With r²SCAN+rVV10, we obtain for a short-circuited metal-insulator-metal stack (metal: Pt(111), insulator: wurtzite Al0.67Sc0.33N(0001)) (8 cation planes thick, ordered alloy with zigzag chains of the rarer cation, fcc Pt strained to fit the film, abrupt single-domain model, polarized from bottom to top, with one added N atom in the layer of cation plane 6 from the bottom, one per 55 Å², neutral cell) (remark: not checked against measurements) a formation energy of the added N, relative to N2 at 0 K, uncorrected of 3.07 eV, an excess Bader electron count due to the defect, summed over the bottom electrode's own atoms of -0.01, a Bader electron transfer from the defect to the top electrode atoms of -0.05 and a Bader charge of the added N of -1.18 e.